Calculated properties

Calculations on the gas-phase ligand exchange WCl6 + BH3 → WHCl5 + BH2Cl with transition-state theory with Eckart tunneling on PW6B95-D3(BJ)//ωB97X-D3(BJ) (ωB97X-V for some structures) (remark: not checked against measurements; one step's saddle wasn't found in DFT) yield a decadic logarithm of the reaction rate constant in cm³ per molecule per second at 100 °C in the high-pressure limit of -14.5, a decadic logarithm of the reaction rate constant in cm³ per molecule per second at 200 °C in the high-pressure limit of -14.0, a decadic logarithm of the reaction rate constant in cm³ per molecule per second at 300 °C in the high-pressure limit of -13.6 and a decadic logarithm of the reaction rate constant in cm³ per molecule per second at 400 °C in the high-pressure limit of -13.3. Calculations on the gas-phase ligand exchange Ru(EtCp)(dmpd) + AlH3 → RuH(dmpd) + AlH2(EtCp) (dmpd: 2,4-dimethylpentadienyl) with transition-state theory with Eckart tunneling on PBE0-D3(BJ)//ωB97X-D3(BJ) (remark: not checked against measurements; in ωB97M-V at 300 °C it's limited by the products' separation, so only an upper bound; one step's saddle wasn't found in DFT) yield a decadic logarithm of the reaction rate constant in cm³ per molecule per second at 100 °C in the high-pressure limit of -35.3, a decadic logarithm of the reaction rate constant in cm³ per molecule per second at 200 °C in the high-pressure limit of -29.1, a decadic logarithm of the reaction rate constant in cm³ per molecule per second at 300 °C in the high-pressure limit of -25.1 and a decadic logarithm of the reaction rate constant in cm³ per molecule per second at 400 °C in the high-pressure limit of -22.3. With transition-state theory with Eckart tunneling on ωB97M-V//ωB97X-D3(BJ), we obtain for the bimolecular gas-phase exchange HfCl4 + Zn(C2H5)2 → Hf(C2H5)Cl3 + Zn(C2H5)Cl (remark: not checked against measurements; part of the path wasn't followed, so the barrier may be higher; overstated, as the saddle lies below the reactants) a decadic logarithm of the reaction rate constant in cm³ per molecule per second at 100 °C in the high-pressure limit of -12.9, a decadic logarithm of the reaction rate constant in cm³ per molecule per second at 200 °C in the high-pressure limit of -13.5, a decadic logarithm of the reaction rate constant in cm³ per molecule per second at 300 °C in the high-pressure limit of -13.8 and a decadic logarithm of the reaction rate constant in cm³ per molecule per second at 400 °C in the high-pressure limit of -14.0. With transition-state theory with Eckart tunneling on PW6B95-D3(BJ)//ωB97X-D3(BJ), we obtain for the gas-phase reaction HfCl4 + SiH3OSiOSiH3 → Hf(SiCl(OSiH3)2)Cl3 (second reactant: a molecular model of a twofold Si, which is a silylene; surface modeled: silica) (remark: not checked against measurements; overstated, as the saddle lies below the reactants) a decadic logarithm of the reaction rate constant in cm³ per molecule per second at 100 °C in the high-pressure limit of -10.3, a decadic logarithm of the reaction rate constant in cm³ per molecule per second at 200 °C in the high-pressure limit of -11.3, a decadic logarithm of the reaction rate constant in cm³ per molecule per second at 300 °C in the high-pressure limit of -12.1 and a decadic logarithm of the reaction rate constant in cm³ per molecule per second at 400 °C in the high-pressure limit of -12.6. With transition-state theory with Eckart tunneling on r2SCAN-D4//ωB97X-D3(BJ), we obtain for the gas-phase reaction Ru(cyclo[CHCHCHCHN])(EtCp) + Si(OH)(NH2)3 → Ru(OSi(NH2)3)(EtCp) + cyclo[CHCHCHCHNH] (second reactant: a molecular model of a silanol on nitride; surface modeled: silicon nitride) (remark: not checked against measurements; another of the model's groups binds in the highest saddle, which may lie too low; part of the path wasn't followed, so the barrier may be higher) a decadic logarithm of the reaction rate constant in cm³ per molecule per second at 100 °C in the high-pressure limit of -25.2, a decadic logarithm of the reaction rate constant in cm³ per molecule per second at 200 °C in the high-pressure limit of -23.3, a decadic logarithm of the reaction rate constant in cm³ per molecule per second at 300 °C in the high-pressure limit of -22.1 and a decadic logarithm of the reaction rate constant in cm³ per molecule per second at 400 °C in the high-pressure limit of -21.3. With transition-state theory with Eckart tunneling on PBE0-D3(BJ)//ωB97X-D3(BJ), we obtain for the protonolysis reaction SiH2I2(g) + HCl(g) → SiH2ClI(g) + HI(g) (remark: the same calculation in ωB97M-V missed its lab check on rates) a decadic logarithm of the reaction rate constant in cm³ per molecule per second at 100 °C in the high-pressure limit of -31.1, a decadic logarithm of the reaction rate constant in cm³ per molecule per second at 200 °C in the high-pressure limit of -27.2, a decadic logarithm of the reaction rate constant in cm³ per molecule per second at 300 °C in the high-pressure limit of -24.6 and a decadic logarithm of the reaction rate constant in cm³ per molecule per second at 400 °C in the high-pressure limit of -22.8. Calculations on the bimolecular gas-phase abstraction [Ni(dmap)2] + H → [Ni(CH3N(CH3)CH2CH(CH2)O)(dmap)] + H2 (dmap: 1-dimethylamino-2-propoxide) with transition-state theory with Eckart tunneling on PBE0-D3(BJ)//ωB97X-D3(BJ) (remark: not checked against measurements; spin-contaminated) yield a decadic logarithm of the reaction rate constant in cm³ per molecule per second at 100 °C in the high-pressure limit of -14.0, a decadic logarithm of the reaction rate constant in cm³ per molecule per second at 200 °C in the high-pressure limit of -13.3, a decadic logarithm of the reaction rate constant in cm³ per molecule per second at 300 °C in the high-pressure limit of -12.8 and a decadic logarithm of the reaction rate constant in cm³ per molecule per second at 400 °C in the high-pressure limit of -12.4. With transition-state theory with Eckart tunneling on r2SCAN-D4//ωB97X-D3(BJ), we obtain for the gas-phase silylation TiBr4 + SiH2Cl2 → Ti(SiHCl2)Br3 + HBr (remark: not checked against measurements) a decadic logarithm of the reaction rate constant in cm³ per molecule per second at 100 °C in the high-pressure limit of -40.4, a decadic logarithm of the reaction rate constant in cm³ per molecule per second at 200 °C in the high-pressure limit of -34.8, a decadic logarithm of the reaction rate constant in cm³ per molecule per second at 300 °C in the high-pressure limit of -31.1 and a decadic logarithm of the reaction rate constant in cm³ per molecule per second at 400 °C in the high-pressure limit of -28.5. With transition-state theory with Eckart tunneling on ωB97M-V//ωB97X-D3(BJ), we obtain for the gas-phase reaction SiCl3(CH2CH2CH3) + Si(OOH)(OSiH3)3 → Si(OSiH3)3(OOSiCl2(CH2CH2CH3)) + HCl (second reactant: a molecular model of a hydroperoxide; surface modeled: silica) (remark: not checked against measurements) a decadic logarithm of the reaction rate constant in cm³ per molecule per second at 100 °C in the high-pressure limit of -29.2, a decadic logarithm of the reaction rate constant in cm³ per molecule per second at 200 °C in the high-pressure limit of -26.8, a decadic logarithm of the reaction rate constant in cm³ per molecule per second at 300 °C in the high-pressure limit of -25.2 and a decadic logarithm of the reaction rate constant in cm³ per molecule per second at 400 °C in the high-pressure limit of -24.0. Calculations on the insertion reaction GeCl4 + SiCl2 → GeCl3SiCl3 in the gas phase with transition-state theory with Eckart tunneling on CCSD(T)//ωB97X-D3(BJ) (remark: the same calculation in ωB97M-V missed its lab check on rates; may be far slower at low pressure; its basis overbinds saddles with such heavy atoms, so the barrier is probably too low) yield a decadic logarithm of the reaction rate constant in cm³ per molecule per second at 100 °C in the high-pressure limit of -20.7, a decadic logarithm of the reaction rate constant in cm³ per molecule per second at 200 °C in the high-pressure limit of -19.5, a decadic logarithm of the reaction rate constant in cm³ per molecule per second at 300 °C in the high-pressure limit of -18.6 and a decadic logarithm of the reaction rate constant in cm³ per molecule per second at 400 °C in the high-pressure limit of -18.0. Calculations on the gas-phase reaction CH3CH2OH + Si(NH2)4 → NH3 + Si(NH2)3(OCH2CH3) (second reactant: a molecular model of an amino group; surface modeled: silicon nitride) with transition-state theory with Eckart tunneling on PBE0-D3(BJ)//ωB97X-D3(BJ) (remark: not checked against measurements) yield a decadic logarithm of the reaction rate constant in cm³ per molecule per second at 100 °C in the high-pressure limit of -22.8, a decadic logarithm of the reaction rate constant in cm³ per molecule per second at 200 °C in the high-pressure limit of -21.1, a decadic logarithm of the reaction rate constant in cm³ per molecule per second at 300 °C in the high-pressure limit of -20.0 and a decadic logarithm of the reaction rate constant in cm³ per molecule per second at 400 °C in the high-pressure limit of -19.2. With transition-state theory with Eckart tunneling on r2SCAN-D4//ωB97X-D3(BJ), we obtain for the addition reaction RuOF4 + H2 → RuH(OH)F4 in the gas phase (remark: not checked against measurements; spin-contaminated; needs a change of spin, so may be far slower; may be far slower at low pressure; a path in another spin may be far faster) a common logarithm of the limiting high-pressure second-order rate constant in cm³/(molecule·s) at 100 °C via the singlet pathway of -35.7, a common logarithm of the limiting high-pressure second-order rate constant in cm³/(molecule·s) at 200 °C via the singlet pathway of -30.9, a common logarithm of the limiting high-pressure second-order rate constant in cm³/(molecule·s) at 300 °C via the singlet pathway of -27.6 and a common logarithm of the limiting high-pressure second-order rate constant in cm³/(molecule·s) at 400 °C via the singlet pathway of -25.3.